First-principles data

Within DFT (PBEsol), Zr3As2N2 in P-3m1 is found to have a density of 7.03 g/cm³, an energy above competing phases of 280 meV/atom and a states at Fermi level of 0.41 per eV per atom.

Nb₃Ag₂O₇F₃ in Cc was studied in r2SCAN+rVV10, where its density equals 5.52 g/cm³ and its cohesive energy equals 5.77 eV/atom.

Within DFT (r2SCAN), Au₂Ta₅TiHf₂ in Pmma is found to have a density of 15.38 g/cm³, an energy above competing phases of 64 meV/atom, a cohesive energy of 6.60 eV/atom and a states at Fermi level of 0.95 per eV per atom.

Within DFT (r2SCAN), ThRhBi₂Ag₂₀F₃₂ in I-42m is found to have a density of 7.05 g/cm³, an energy above competing phases of 59 meV/atom and a cohesive energy of 3.46 eV/atom.

Within DFT (r2SCAN), GaVO4 in C2/m is found to have a density of 4.52 g/cm³, an energy above competing phases of 24 meV/atom and a cohesive energy of 5.45 eV/atom.

Si₄ON₄H₂ in Cmc2₁ was studied in r2SCAN+D4, where its density equals 2.43 g/cm³ and its energy above competing phases equals 12 meV/atom.

Co6GaAlB6 in Cmcm was studied in DFT (r2SCAN), where its density equals 6.77 g/cm³, its energy above competing phases equals 66 meV/atom, its cohesive energy equals 5.36 eV/atom and its states at Fermi level equals 0.28 per eV per atom.

Zn₂Pt₅Ge in Pbam was studied in DFT (r2SCAN), where its density equals 16.68 g/cm³, its cohesive energy equals 4.91 eV/atom and its states at Fermi level equals 0.161 per eV per atom.